DFT results

Crystal & System & Method & Remark & Passivation reaction energy (negative if exothermic) exchanging atoms with α-rhombohedral B and Si (Fermi level at mid-gap of Si) [eV] \\
\hline
a Si dangling bond (backed by two Si and one O) with B in place of the Si near the interface of La-doped HfO2/SiO2 on Si(001) & 0.4 Å into the Si from interface 4, the lower (001) face of Si against SiO2 & HSE06 & one site in one model; not checked against measurements & -0.15 \\
Si dangling bond (backed by two N and one O) with B in place of the Si near the interface of Si4O5N2 on Si(001) & 4.1 Å into the amorphous Si4O5N2 from interface 1 & HSE06 & one site in one model; not checked against measurements & -0.95 \\